Computed values

## perfect crystal of WC-type TaN, stretched perpendicular to the (0001) plane at 0 K, zero lateral and shear strain, smallest unit cell, which cannot slip, positive values tensile
r2SCAN meta-GGA results
normal stress under 18% tensile strain: 94.4 GPa
normal stress under 21% tensile strain: 101.9 GPa
normal stress under 24% tensile strain: 107.7 GPa
normal stress under 27% tensile strain: 111.9 GPa
normal stress under 30% tensile strain: 114.6 GPa
normal stress under 33% tensile strain: 115.2 GPa

## perfect crystal of hcp Ru, stretched perpendicular to the (10-15) plane at 0 K, zero lateral and shear strain, smallest unit cell, which cannot slip, positive values tensile
DFT (PBEsol) results
normal stress under 0% tensile strain: -0.5 GPa
normal stress under 3% tensile strain: 17.9 GPa
normal stress under 6% tensile strain: 31.9 GPa
normal stress under 9% tensile strain: 41.8 GPa
normal stress under 12% tensile strain: 46.5 GPa
normal stress under 12.75% tensile strain: 45.2 GPa

## ideal, defect-free bcc W, stretched perpendicular to the (112) plane at 0 K, zero lateral and shear strain, smallest unit cell, which cannot slip, positive values tensile
DFT (PBEsol) results
normal stress under 33.75% tensile strain: 52.3 GPa
normal stress under 34.5% tensile strain: 52.2 GPa
normal stress under 36% tensile strain: 52.1 GPa
normal stress under 39% tensile strain: 51.8 GPa
normal stress under 42% tensile strain: 51.1 GPa

## the Σ11 (113)[1-10] symmetric tilt grain boundary in fluorite NiSi2, pulled along its normal at 0 K with the lateral lattice held, 42-site bicrystal 3.8 Å across at its narrowest with boundaries 12 Å apart, 450 eV cutoff, strain counted from the clean bicrystal's length, tension positive
r2SCAN meta-GGA results
remark: not fully relaxed
normal stress under 13.5% tensile strain: 12.0 GPa

## Σ9 (221)[1-10] symmetric tilt grain boundary in fcc Ag, loading along the GB normal at 0 K, no Poisson relaxation, 80-site bicrystal cell, narrowest dimension 5.8 Å, GB separation 14 Å, cutoff 450 eV, strain from clean bicrystal length L_0, σ > 0 in tension
RPBE results
remark: not fully relaxed
normal stress under 18% tensile strain: 3.5 GPa

## perfect crystal of CsCl-type RuAl, stretched perpendicular to the (111) plane at 0 K, zero lateral and shear strain, smallest unit cell, which cannot slip, positive values tensile
DFT (PBEsol) results
normal stress under 0% tensile strain: -0.1 GPa
normal stress under 3% tensile strain: 10.4 GPa
normal stress under 6% tensile strain: 18.1 GPa
normal stress under 9% tensile strain: 23.7 GPa
normal stress under 12% tensile strain: 27.6 GPa
normal stress under 15% tensile strain: 30.1 GPa

## fcc Cu Σ5(210)[001] symmetric tilt grain boundary with substitutional Ag, boundary area 0.14 nm² per silver atom, laterally clamped tension normal to the boundary at 0 K, bicrystal with 30 sites, least width 3.6 Å, boundary spacing 12 Å, clean bicrystal length as gauge length, tension counted positive
r2SCAN meta-GGA results
normal stress under 0% tensile strain: -5.4 GPa
normal stress under 3% tensile strain: 0.5 GPa
normal stress under 6% tensile strain: 5.6 GPa
normal stress under 9% tensile strain: 9.5 GPa
normal stress under 12% tensile strain: 12.6 GPa
normal stress under 15% tensile strain: 14.8 GPa

## perfect crystal of C11b MoSi2, stretched perpendicular to the (103) plane at 0 K, zero lateral and shear strain, smallest unit cell, which cannot slip, positive values tensile
DFT (PBEsol) results
normal stress under 0% tensile strain: -0.4 GPa
normal stress under 3% tensile strain: 13.2 GPa
normal stress under 6% tensile strain: 23.7 GPa
normal stress under 9% tensile strain: 31.5 GPa
normal stress under 12% tensile strain: 36.9 GPa
normal stress under 15% tensile strain: 40.0 GPa